At the DFT (PBEsol) level, monoclinic SrCaN4 (C2) (under an applied pressure of 8 GPa) shows a density of states within about 0.2 eV of the Fermi energy of 0.388 states/eV per atom.
According to PBEsol+SOC, rhombohedral BaCoF6 (R-3m) has a density of states within about 0.2 eV of the Fermi energy of 0.827 states/eV per atom, a highest spin moment of any atom of 0.764 Bohr magnetons and a max. abs. orbital moment on a single atom of 0.233 Bohr magnetons.
According to DFT-LDA, orthorhombic NpPt (Cmcm) (+1% (001) biaxial strain) has a density of states within about 0.2 eV of the Fermi energy of 3.982 states/eV per atom, an average Fermi velocity of 0.984 10⁵ m/s, a spin polarisation of the electronic states near the Fermi level of 83.61 % and a highest spin moment of any atom of 3.384 Bohr magnetons.
According to r2SCAN meta-GGA, orthorhombic lanthanum titanium trioxide (LaTiO3) (Imma) (in the LaGaO3 lattice) has a density of states within about 0.2 eV of the Fermi energy of 0.435 states/eV per atom, a polycrystalline shear modulus in the Voigt-Reuss-Hill approximation of 26.97 GPa, a Hill-averaged Young's modulus of 77.81 GPa, a Hill-averaged Poisson ratio of 0.443, a v_L (polycrystal) of 6.293 km s⁻¹ and a polycrystalline shear wave velocity of 2.019 km s⁻¹.
According to rev-vdW-DF2, monoclinic HfPt2Se4Te2 (Cm) (+2% biaxial strain in (001), no Poisson relaxation) has a density of states within about 0.2 eV of the Fermi energy of 0.229 states/eV per atom, a strain-induced change in total energy of 7.889 meV/atom and a mean in-plane normal stress in the tension-positive convention of 2.614 GPa.
At the DFT-LDA level, orthorhombic Sn2Pb3Si3 (Amm2) (remark: doubtful: the k-mesh, or the interpolation on it, may be too coarse) shows a density of states within about 0.2 eV of the Fermi energy of 0.145 states/eV per atom.
According to r2SCAN meta-GGA, tetragonal Ag6CdGa (P4/mmm) has a density of states within about 0.2 eV of the Fermi energy of 0.304 states/eV per atom.
According to DFT (PBEsol), orthorhombic In2AgP (Cmcm) (in the Na2AgP lattice) has a density of states within about 0.2 eV of the Fermi energy of 0.394 states/eV per atom.
At the HSE06 hybrid DFT level, orthorhombic Co4AgFe (Pmm2) shows a density of states within about 0.2 eV of the Fermi energy of 0.327 states/eV per atom, a spin polarisation of the electronic states near the Fermi level of -38.89 % and a highest spin moment of any atom of 3.267 Bohr magnetons.
According to DFT-LDA, cubic Sr6In2O (Fm-3m) (uniaxial strain ε = -1% along [111]) has a density of states within about 0.2 eV of the Fermi energy of 1.236 states/eV per atom.
According to HSE06 hybrid DFT, orthorhombic Ag4Co (Ibam) (uniaxial strain ε = +0.75% along [100]) has a density of states within about 0.2 eV of the Fermi energy of 0.266 states/eV per atom, a spin polarisation of the electronic states near the Fermi level of -7.50 % and a highest spin moment of any atom of 2.176 Bohr magnetons.
At the WC+SOC level, tetragonal In3B2P5 (P4/mmm) shows a density of states within about 0.2 eV of the Fermi energy of 0.358 states/eV per atom.
At the r2SCAN+D3(BJ) level, monoclinic V3TeSe5 (Cm) (in the Ta3TeSe5 lattice) (remark: doubtful) shows a density of states within about 0.2 eV of the Fermi energy of 0.437 states/eV per atom.
According to TM, hexagonal Mg2RuGa (P63/mmc) has a density of states within about 0.2 eV of the Fermi energy of 0.516 states/eV per atom.
At the BLYP level, tetragonal CaCrIrGe2 (I-4m2) shows a density of states within about 0.2 eV of the Fermi energy of 0.439 states/eV per atom, a spin polarisation of the electronic states near the Fermi level of 11.44 % and a highest spin moment of any atom of 2.657 Bohr magnetons.
At the HISS level, orthorhombic TiRhPtCu (Pmmm) shows a density of states within about 0.2 eV of the Fermi energy of 0.137 states/eV per atom, a polycrystalline shear modulus in the Voigt-Reuss-Hill approximation of 108.3 GPa, a Hill-averaged Young's modulus of 281.4 GPa, a Hill-averaged Poisson ratio of 0.299, a v_L (polycrystal) of 5.501 km s⁻¹ and a polycrystalline shear wave velocity of 2.946 km s⁻¹.